First-principles data

Q: What does DFT-HSE06 give for O on As's site next to a vacancy of Ga in zinc-blende GaAs (F-43m) (charge -1, spin 1/2, about Cs symmetry, nucleus: As with 3 Ga at 2.43 to 2.47 Å, with the most spin, mean of 2 alike)?
A: The eQV_zz/h at the ⁷⁵As nucleus is 52.8 MHz, the η$_{EFG}$ is 0.34, the atomic spin population (Voronoi partitioning) is 0.274 electrons, the atomic s spin population ρ$_s$ (PAW sphere) is 0.020 electrons and the l = 1 component of the spin population in the atom's PAW sphere is 0.137 electrons.